First-principles data

Calculations on CrMnSi2 (P21) (+3% uniaxial strain along [010], other dimensions held) with DFT-PBE yield a density of states within about 0.2 eV of the Fermi level of 0.769 states/eV per atom, a spin polarisation near the Fermi level of 3.09 %, a largest spin moment on one atom of 1.341 μB and a uniaxial stress, positive in tension of 9.184 GPa. Calculations on Pt6InAs (P4/mmm) (on the lattice of Pt6InSb) with TPSS yield a density of states within about 0.2 eV of the Fermi level of 0.705 states/eV per atom. Calculations on SbO2Br (P4/mmm) with DFT-PBEsol (remark: doubtful) yield a density of states within about 0.2 eV of the Fermi level of 0.397 states/eV per atom. Calculations on HfNb2TaC4 (R3m) (on the lattice of HfNb2VC4) with DFT (LDA) yield a density of states within about 0.2 eV of the Fermi level of 0.293 states/eV per atom. Calculations on CaPt5 (P6/mmm) with DFT-PBEsol yield a density of states within about 0.2 eV of the Fermi level of 0.581 states/eV per atom. Calculations on CuSnO2 (P4mm) with optB88-vdW (remark: doubtful) yield a density of states within about 0.2 eV of the Fermi level of 0.452 states/eV per atom and a mean Fermi velocity of 3.240 10⁵ m/s. Calculations on HfVTiN3 (P3m1) with DFT-PBE yield a density of states within about 0.2 eV of the Fermi level of 0.478 states/eV per atom. Calculations on LuPtGa2 (P4/mmm) with DFT-PBE yield a density of states within about 0.2 eV of the Fermi level of 0.479 states/eV per atom and a mean Fermi velocity of 7.294 10⁵ m/s. With WC, we obtain for W3Ge2Si4 (Fmm2) (remark: doubtful) a density of states within about 0.2 eV of the Fermi level of 0.120 states/eV per atom. With DFT-PBE, we obtain for NaCl-type CdSe (remark: doubtful) a density of states within about 0.2 eV of the Fermi level of 0.173 states/eV per atom. With DFT-PBEsol, we obtain for TaSi (Cmmm) a density of states within about 0.2 eV of the Fermi level of 0.411 states/eV per atom and a mean Fermi velocity of 8.331 10⁵ m/s. With DFT (LDA), we obtain for TiSnS3Te (P3m1) ((0001) biaxial strain, ε = +0.5%) (remark: doubtful) a density of states within about 0.2 eV of the Fermi level of 0.194 states/eV per atom. With DFT-PBEsol, we obtain for antiperovskite Cr3GaN (-3.6% equibiaxial strain in (001), other strain components zero) a density of states within about 0.2 eV of the Fermi level of 0.884 states/eV per atom, an energy relative to the unstrained cell of 65.20 meV/atom and a mean in-plane stress, positive in tension of -29.10 GPa. With DFT-PBEsol, we obtain for CoPt2NiGe4 (Pm) (+1.6% strain along the [100] axis, no transverse cell relaxation) a density of states within about 0.2 eV of the Fermi level of 0.361 states/eV per atom, an energy relative to the unstrained cell of 2.792 meV/atom and a uniaxial stress, positive in tension of 3.883 GPa. With DFT-r2SCAN, we obtain for SnSi3C2Ge2 (Pm) ((010) biaxial strain, ε = +1.6%) a density of states within about 0.2 eV of the Fermi level of 0.048 states/eV per atom, an energy relative to the unstrained cell of 7.216 meV/atom and a mean in-plane stress, positive in tension of 4.309 GPa. With DFT-r2SCAN, we obtain for CaTaPd4P4 (C2/m) a density of states within about 0.2 eV of the Fermi level of 0.222 states/eV per atom. Calculations on Cr3MnS4 (P2/m) with DFT (LDA) (remark: not the ground state) yield a density of states within about 0.2 eV of the Fermi level of 0.970 states/eV per atom, a spin polarisation near the Fermi level of -7.66 % and a largest spin moment on one atom of 2.273 μB. Calculations on NaCuAs (P63/mmc) with DFT-r2SCAN yield a density of states within about 0.2 eV of the Fermi level of 0.652 states/eV per atom. With RPBE, we obtain for bcc Ta a density of states within about 0.2 eV of the Fermi level of 1.360 states/eV per atom, a mean Fermi velocity of 5.787 10⁵ m/s, a shear modulus (Hill average) of 68.56 GPa, a Young's modulus (Hill average) of 184.2 GPa, an elastic constant C11 of 268.7 GPa and an elastic constant C12 of 159.1 GPa. In experiments on it, the shear modulus is 69 GPa (bcc (A2)), the Young's modulus is 186 GPa (body-centered cubic, 298 K), the C11 is 262 GPa (single crystal, 298 K) and the C12 is 157 GPa (bcc, single crystal, 300 K, adiabatic). With PBE+D3(BJ), we obtain for AuAlH4 (Cmmm) a density of states within about 0.2 eV of the Fermi level of 0.058 states/eV per atom. Calculations on IrCoAl2 (Fm-3m) (-1% uniaxial deformation along [111]) with DFT-PBEsol yield a density of states within about 0.2 eV of the Fermi level of 0.383 states/eV per atom, a mean Fermi velocity of 3.643 10⁵ m/s, an energy relative to the unstrained cell of 1.400 meV/atom and a uniaxial stress, positive in tension of -3.577 GPa. Calculations on KLaRu2O6 (P4/mmm) (+6.75% [100]/[001] shear strain) with SCAN yield a density of states within about 0.2 eV of the Fermi level of 0.712 states/eV per atom. Calculations on PtCu2Al3 (Fmm2) (at 1.5 GPa) with DFT-PBEsol yield a density of states within about 0.2 eV of the Fermi level of 0.353 states/eV per atom. Calculations on ordered Ta0.8Nb0.2C (R-3m) (-1% uniaxial deformation along [0001]) with AM05 yield a density of states within about 0.2 eV of the Fermi level of 0.339 states/eV per atom, an energy relative to the unstrained cell of 1.575 meV/atom and a uniaxial stress, positive in tension of -4.733 GPa.